DFT results

formula & symmetry & case & theory & remark & result \\
\hline
orthorhombic ordered AlAs$_{0.75}$Sb$_{0.25}$ & Amm2, orthorhombic & - & PET-OMat-S (machine-learned potential) & - & lowest optical phonon at the zone centre (negative if imaginary) 52.12 cm⁻¹ \\
tetragonal PbGeTi$_2$O$_6$ & P4/mmm, tetragonal & - & DFT-PBEsol & - & lowest optical phonon at the zone centre (negative if imaginary) -208.3 cm⁻¹ \\
orthorhombic BaSrNbZrO$_6$ & Pmmm, orthorhombic & - & MACE-MPA-0 (machine-learned potential) & - & lowest optical phonon at the zone centre (negative if imaginary) -63.66 cm⁻¹ \\
cubic potassium bismuthide & - & uniaxial strain ε = +2% along [110] & DFT-PBEsol & - & lowest optical phonon at the zone centre (negative if imaginary) 50.21 cm⁻¹ \\
Au7Cu3 & C2 & - & EAM (force field) & - & lowest optical phonon at the zone centre (negative if imaginary) 51.96 cm⁻¹ \\
monoclinic Ag$_2$Cu$_3$NiSn$_2$ & Pm, monoclinic & - & MACE-MPA-0 (machine-learned potential) & - & lowest optical phonon at the zone centre (negative if imaginary) 70.98 cm⁻¹ \\
YBiSbO4Br & I4/mmm & +0.75% biaxial strain in the (001) plane & PET-OMat-S (machine-learned potential) & - & lowest optical phonon at the zone centre (negative if imaginary) 56.14 cm⁻¹ \\
trigonal Sr$_3$SiSe & P3m1, trigonal & - & DFT-PBE & - & lowest optical phonon at the zone centre (negative if imaginary) 40.57 cm⁻¹ \\
tetragonal Ba$_2$SrPbO & P4/mmm, tetragonal & +3.6% (001) biaxial strain & DFT-PBE & - & lowest optical phonon at the zone centre (negative if imaginary) 31.90 cm⁻¹ \\
trigonal ordered Sn$_{0.2}$Si$_{0.8}$C & P3m1, trigonal & - & MACE-MPA-0 (machine-learned potential) & - & lowest optical phonon at the zone centre (negative if imaginary) 91.76 cm⁻¹ \\
trigonal ZrHf$_2$SSe$_5$ & P3m1, trigonal & uniaxial strain ε = +0.5% along [0001] & rVV10 & - & lowest optical phonon at the zone centre (negative if imaginary) 17.68 cm⁻¹ \\
hexagonal SrFBr & P6$_3$/mmc, hexagonal & - & DFT-PBEsol & - & lowest optical phonon at the zone centre (negative if imaginary) 67.02 cm⁻¹ \\
monoclinic ordered Sn$_{0.5}$Ge$_{0.5}$SSe & Pm, monoclinic & uniaxial strain ε = +1.6% along [001] & PBE+D3(BJ) & - & lowest optical phonon at the zone centre (negative if imaginary) 73.00 cm⁻¹ \\
rhombohedral Pt$_3$NiAl$_4$ & R3, rhombohedral & +1% (0001) biaxial strain & DFT (r2SCAN) & - & lowest optical phonon at the zone centre (negative if imaginary) 93.01 cm⁻¹ \\
trigonal BaHg$_2$P$_2$ & P$\bar{3}$m1, trigonal & - & DFT-PBEsol & - & lowest optical phonon at the zone centre (negative if imaginary) 43.30 cm⁻¹ \\
tetragonal Fe$_4$Co$_3$Pd & P4/mmm, tetragonal & - & MACE-MPA-0 (machine-learned potential) & - & lowest optical phonon at the zone centre (negative if imaginary) 86.59 cm⁻¹ \\
orthorhombic KScHf$_2$O$_6$ & Amm2, orthorhombic & - & SevenNet-0+D3(BJ) (machine-learned potential) & - & lowest optical phonon at the zone centre (negative if imaginary) -47.85 cm⁻¹ \\
ScGa2AlO6 & R3 & - & DFT (r2SCAN) & - & lowest optical phonon at the zone centre (negative if imaginary) 190.5 cm⁻¹ \\
orthorhombic ordered Ga$_{0.75}$Al$_{0.25}$P & Pmm2, orthorhombic & +2.25% [100]/[010] shear strain & DFT-PBEsol & - & lowest optical phonon at the zone centre (negative if imaginary) 89.76 cm⁻¹; mean electronic relative permittivity 10.04; long-wavelength refractive index (mean over directions) 3.169 \\
Hf2Si2SeS & P4mm & - & SCAN & - & lowest optical phonon at the zone centre (negative if imaginary) 94.94 cm⁻¹ \\
tetragonal ZrSi$_4$C$_5$ & I$\bar{4}$, tetragonal & - & SevenNet-l3i5 (machine-learned potential) & - & lowest optical phonon at the zone centre (negative if imaginary) 181.0 cm⁻¹ \\
tetragonal ordered Zn$_2$Sn$_{0.5}$Si$_{0.5}$O$_4$ & I$\bar{4}$, tetragonal & - & DFT (r2SCAN) & - & lowest optical phonon at the zone centre (negative if imaginary) 81.21 cm⁻¹ \\
LuTbTe2 & R-3m & - & PET-OMat-S (machine-learned potential) & - & lowest optical phonon at the zone centre (negative if imaginary) 46.32 cm⁻¹ \\
orthorhombic Pb$_2$BiVO$_6$ & Pmm2, orthorhombic & - & MACE-MPA-0 (machine-learned potential) & - & lowest optical phonon at the zone centre (negative if imaginary) -164.6 cm⁻¹ \\
CuPt-ordered Ga$_{0.5}$Al$_{0.5}$As & - & uniaxial strain ε = +3% along [1$\bar{1}$00] & DFT-PBE & - & lowest optical phonon at the zone centre (negative if imaginary) 64.58 cm⁻¹ \\
AlNi2Cu2 & R-3m & - & EAM (force field) & doubtful: it relaxed to a cell whose proportions differ from the given one's by over 8% & lowest optical phonon at the zone centre (negative if imaginary) 56.14 cm⁻¹ \\
hexagonal ordered Si$_{0.5}$Ge$_{0.5}$ & P6$_3$mc, hexagonal & - & DFT (r2SCAN) & - & lowest optical phonon at the zone centre (negative if imaginary) 56.07 cm⁻¹ \\
orthorhombic ordered Sc$_{0.75}$In$_{0.25}$N & Pmmm, orthorhombic & +3% [100]/[010] shear strain & DFT-PBE & - & lowest optical phonon at the zone centre (negative if imaginary) 119.3 cm⁻¹ \\
tantalum disulfide & - & two-dimensional (2D) nanosheet & DFT-PBEsol & - & lowest optical phonon at the zone centre (negative if imaginary) 225.2 cm⁻¹ \\
orthorhombic TaW & Cmmm, orthorhombic & under uniaxial strain of -4.5% in the [010] direction, other dimensions fixed & DFT (r2SCAN) & - & lowest optical phonon at the zone centre (negative if imaginary) 141.2 cm⁻¹ \\
hexagonal zinc telluride & P6$_4$22, hexagonal & +2.25% (0001) biaxial strain, out-of-plane dimension fixed & DFT (LDA) & - & lowest optical phonon at the zone centre (negative if imaginary) 42.65 cm⁻¹ \\
orthorhombic Mg$_2$ScTa & Pmm2, orthorhombic & - & DFT-PBEsol & - & lowest optical phonon at the zone centre (negative if imaginary) 89.61 cm⁻¹ \\